When a 3-atom Zn cluster on a single sheet of h-BN (lowest form found, unreacted with the surface) is calculated with rev-vdW-DF2 (remark: the same calculation in r2SCAN+rVV10 missed its lab check), the binding energy per atom against isolated adatoms (positive if bound) is 0.06 eV, the energy to detach one atom as an isolated adatom is 0.15 eV, the energy per atom relative to the bulk metal is 0.92 eV and the binding energy per atom against free atoms (positive if bound) is 0.18 eV.
When the reaction B2H6 → H* + B2H5* (dissociative adsorption) on Al(111) clean surface (1.10 nm² cell) is calculated with RPBE//r2SCAN+rVV10 (remark: r2SCAN+rVV10 missed its lab check on barriers), the activation barrier (from the adsorbed state) is 1.25 eV, the transition-state energy (relative to the separated reactants) is 1.36 eV, the reverse barrier is 0.29 eV and the overall barrier (largest rise from any state to a later one) is 1.36 eV.
When the Os_Zn defect in wurtzite ZnO in No. 186 (net spin 2 μB at charge +2 and 3 μB at charge +1, in a metastable form at charge +2) is calculated with DD-r2SCAN + one-dimensional multiphonon theory with HSE06 coupling (remark: a lower electronic state was found; the spin is unsure; from an extrapolated curve; other routes probably dominate; near or past the s-wave limit, so it only shows fast capture; such values missed their lab check badly, and real capture can be far faster), the direct multiphonon capture cross-section at 300 K (electron capture at charge +2) is 7.8e-13 cm².
When diffusion of the pair of substitutional Cu and a vacancy on Ti sites along the Σ3 (111)[1-10] symmetric tilt grain boundary in rock-salt TiN is calculated with RPBE (remark: not checked against measurements), the migration barrier (along [1-10]) is 2.80 eV, the migration barrier (along [11-2]) is 2.80 eV, the migration barrier in the easiest direction minus the bulk's is 0.18 eV and the migration barrier in the easiest direction minus the bulk's, plus the segregation energy is 0.33 eV.
When the reaction NH2* + H2O2 → OOH* + NH3 (surface group's replacement) on GaN(10-10), with one NH2 on each top Ga and one H on each top N (0.99 nm² cell) is calculated with r2SCAN+rVV10, the zero-point correction to the activation barrier (from the adsorbed state) is 0.03 eV, the zero-point correction to the transition-state energy (relative to the separated reactants) is 0.11 eV, the zero-point correction to the adsorption energy before reaction is 0.08 eV and the zero-point correction to the reaction energy (from the separated reactants to the separated products) is -0.04 eV.
We ran DFT-r2SCAN on Ti_Ni in a-Ni50Ta50 (mean over sites) (remark: this method missed its lab check; a learned potential made the glass; some hops end in hardly any well; only 1 site gave a value; sites were chosen for an easy hop of the host's atom) and found that its activation energy of the vacancy hop relative to Ni's own (barrier difference less binding) is 0.61 eV.
We ran ωB97X-D3(BJ) on the reactant complex of the gas-phase protolysis Rh(CH2CHCHCH2)Cp + CH3C(O)OH → Rh(CH2CHCHCH2)(CH3C(O)O) + CpH (singlet) and found that its H-C distance (bond that the reaction forms) is 2.65 Å and its H-C Mayer bond order (bond that the reaction forms) is 0.03.
We ran DFT-HSE06 on the (Sb_Si + Pt_Si) complex in diamond cubic Si (net spin 0 μB at charge +1 and 1 μB at charge 0) (remark: from an extrapolated curve; such barriers missed their lab check, and real ones can be far lower) and found that its classical capture barrier from the configuration-coordinate curves (electron capture at charge +1) is 0.39 eV and its classical capture barrier from the configuration-coordinate curves (hole capture at charge 0) is 0.31 eV.
We ran PBEsol on r2SCAN geometries on Bi diffusion via vacancies in cubic NiSi2 in No. 225 (on Si's site, paired with a vacancy of Si) (remark: not checked against measurements; an upper bound; activation energies built on it missed their lab check) and found that its migration barrier (in all three dimensions) is 1.50 eV and its top of the highest hop in which the guest moves (above the lowest guest-vacancy pair) is 0.51 eV.
We ran DFT-r2SCAN on the (H_i + v_W) complex in 2H-WSe2 in No. 194 (2H polytype, at the measured lattice, charge -2, Cs but nearly C2v symmetry, atom: the defect's H, with 2 W as neighbours) and found that its single-atom (Einstein) wavenumber (stiffest axis, with all other atoms held) is 1236 cm-1, its single-atom (Einstein) wavenumber (middle axis, with all other atoms held) is 1185 cm-1 and its single-atom (Einstein) wavenumber (softest axis, with all other atoms held) is 822 cm-1.
We ran r2SCAN+rVV10 on the reaction Zr-O-H* + SiH3(NiPr2) → Zr-O-SiH3* + HNiPr2 (next cycle's ligand exchange; following O-H* + ZrCl4 → O-ZrCl3* + HCl and then O-ZrCl3* + H2O → O-ZrCl2(OH)* + HCl and then O-ZrCl2(OH)* + H2O → O-ZrCl(OH)2* + HCl and then O-ZrCl(OH)2* + H2O → O-Zr(OH)3* + HCl; the grafted Zr is bonded to one O and one OH of the surface) on α-cristobalite SiO2(101) with 4.9 single silanols per nm² (1.63 nm² cell) and found that its highest occupied level of the slab (before the step, relative to vacuum) is -7.67 eV, its lowest unoccupied level of the slab (before the step, relative to vacuum) is -1.26 eV, its highest occupied level of the slab (after the step, with any gaseous product gone, relative to vacuum) is -7.50 eV and its lowest unoccupied level of the slab (after the step, with any gaseous product gone, relative to vacuum) is -1.40 eV.
When a missing Si atom near the SiO2/4H-SiC(1-100) interface (1.9 Å into the 4H-SiC from interface 1, at a site bonded to 4 C, Fermi level at the VBM of 4H-SiC, against Si) is calculated with DFT-HSE06 (remark: one site in one model; not checked against measurements), the formation energy (charge -1) is 9.33 eV, the formation energy (charge -2) is 11.77 eV, the formation energy (charge -3) is 14.80 eV and the formation energy (charge -4) is 18.47 eV.
When Si on Y's site in cubic Y2O3 in Ia-3 (charge 0, spin 1/2, on the Y site with 6 O at a mean 2.28 Å, about C1 symmetry, nucleus: Y with 6 O at 2.20 to 2.65 Å, with the most spin) is calculated with r2SCAN on HSE06 geometries (remark: hardly checked against measurements for such a metal; this charge is never the stable one; the orbital term is left out, and may be large; the isotropic part lacks core polarization), the isotropic ⁸⁹Y hyperfine coupling a is -81.4 MHz and the axial ⁸⁹Y hyperfine coupling b (A∥ = a + 2b) is -4.48 MHz.
We ran DFT-r2SCAN on an H atom (of a hydroxyl; nearest O at 0.971 and 2.51 Å; its O has Ga at 1.93 Å (which has 4 O), Ga at 2.17 Å (5 O)) at interstitial H (charge +1; as a hydroxyl; nearest metals Ga at 2.4 Å, Ga at 2.7 Å, Ga at 2.7 Å, Ga at 3.4 Å and In at 3.5 Å) in amorphous In-Ga-Zn oxide (In:Ga:Zn = 2:3:1) (remark: such values missed their lab check, which had only other elements; a learned potential made the glass) and found that its quadrupole coupling C_Q of ²H is 0.285 MHz and its field-gradient asymmetry η is 0.04.
When the MoSi2(10-11) surface reaction MoBr4* → MoBr3* + Br* (hexagonal crystal structure, Si-terminated slab) is calculated with harmonic transition-state theory on r2SCAN+rVV10//rev-vdW-DF2 (remark: the same calculation in rev-vdW-DF2 missed its lab check on barriers; the surface itself rearranges; it probably has a faster way to split), the log10 of the forward rate constant in s⁻¹ (200 °C) is 11.2, the log10 of the forward rate constant in s⁻¹ (300 °C) is 11.4, the log10 of the forward rate constant in s⁻¹ (400 °C) is 11.6, the log10 of the backward rate constant in s⁻¹ (300 °C, per site at unit coverages) is 6.2 and the log10 of the reaction probability per collision from the gas (300 °C) is 0.0.
We ran LAK on r2SCAN geometries on an O atom (bonded to 2 Ga and 1 Zn; 3.46 Å from the defect) at interstitial H (charge +1; as a hydroxyl; nearest metals Zn at 2.2 Å, Zn at 2.5 Å, Ga at 2.7 Å, Zn at 2.7 Å and Ga at 2.8 Å) in amorphous oxide of Ga and Zn in the atomic ratio 1:1 (remark: such values missed their lab check; a learned potential made the glass; includes a lasting rearrangement of the glass) and found that its quadrupole coupling C_Q of ¹⁷O is 5.21 MHz.
When a Ga atom (bonded to 6 O; to 5 O without the defect; 2.58 Å from the defect) at two interstitial H from a split H2 (charge 0; as one H on metal and a hydroxyl; the metals nearest to either H are In at 1.8 Å, Ga at 2.6 Å, In at 2.7 Å, In at 2.7 Å and In at 2.8 Å) in amorphous oxide of In and Ga in the atomic ratio 2:1 is calculated with HSE06 on r2SCAN geometries (remark: such values missed their lab check; a learned potential made the glass), the quadrupole coupling C_Q of ⁷¹Ga is -11.7 MHz.
We ran r2SCAN+rVV10 + transition-state theory with a kT/h prefactor on a dangling bond of Si3≡Si• type near the Si(001)/Al2O3 interface (0.5 Å into the Si from interface 2, the lower (001) face of Si against Al2O3, total charge 0, reaction: among the atoms of Si-Cl + H2O, a step that breaks Si-Cl, Al-O and O-H and forms Si-O, Al-Cl and O-H) (remark: one path at one site in one model; a more direct path may be much lower; not checked against measurements) and found that its log10 of the zero-point-corrected forward rate per second (at 125 °C) is 7.2 and its log10 of the zero-point-corrected forward rate per second (at 400 °C) is 9.7.
When OH* on PF3-precovered Ir(111), 2.9 PF3 nm⁻² (1.03 nm² cell) is calculated with rev-vdW-DF2 (remark: this method missed its lab check on clean surfaces), the formation energy (against H2O(g) and H2(g)) is 0.21 eV and the change in adsorption energy from the clean surface (positive if weaker) is 0.01 eV.
We ran rev-vdW-DF2 on an ordered monolayer of the phosphonic acid C10H6F17O3P (R-PO(OH)2 → RPO3H* + ½ H2, R = 1H,1H,2H,2H-perfluorodecyl) on bare Rh(111) surface (2.68 molecules per nm², 1 per cell) (remark: this kind of calculation missed its lab check; such changes were mostly too negative) and found that its change in work function on coating is -0.09 eV.
When Cl_i diffusion in hexagonal NbB2 in No. 191 (in the fastest direction, along [001], under 1 bar each of HCl and H2, as if the solution stayed dilute and no compound formed) is calculated with PBEsol + harmonic transition-state theory on rescaled r2SCAN geometries and vibrations (remark: not checked against measurements; the real crystal is probably full of vacancies, unlike this ideal one; the small cell strains the interstitial, raising its energy; the small cell strains the saddle, raising its energy), the log10 of the permeability in atoms/(m s) (100 °C) is -155.6, the log10 of the permeability in atoms/(m s) (400 °C) is -78.9 and the log10 of the permeability in atoms/(m s) (800 °C) is -43.2.
We ran RPBE//rev-vdW-DF2 on *Co(CH2CHCH) → *Co + *CH2CHCH on CoSi2(110), Co/Si-terminated (remark: this method puts whole depositions too far uphill) and found that its reaction energy (each species adsorbed separately) is -0.82 eV.
When an O atom (neighbours Zn at 1.98 Å (which has 4 O), Zn at 1.99 Å (4 O), Zn at 2.01 Å (4 O), In at 2.18 Å (3 O); 1.54 Å from the defect) at an O vacancy (charge 0; the missing O was bonded to 1 In, 1 Ga and 2 Zn; nearest metals In at 1.6 Å, Ga at 1.9 Å, Zn at 2.1 Å, Zn at 2.1 Å and Zn at 3.5 Å) in a-In–Ga–Zn–O with cation ratio In:Ga:Zn = 1:3:6 is calculated with DFT-r2SCAN (remark: not checked against measurements; a learned potential made the glass; with the core hole its sign may differ), the initial-state O 1s binding-energy shift (relative to its element's mean in the defect-free film) is 0.30 eV and the initial-state O 1s binding-energy shift (relative to the same atom without the defect) is 0.55 eV.
When subsurface Cl interstitial in W(110) (1.8 Cl atoms/nm², most stable site 2.15 to 4.3 Å deep) is calculated with rev-vdW-DF2 (remark: this method missed its lab check on pure metals; metastable, as a structure with a displaced host atom lies over 1 eV lower), the absorption energy (Cl taken from gaseous HCl minus ½ H2, negative if exothermic) is 8.13 eV.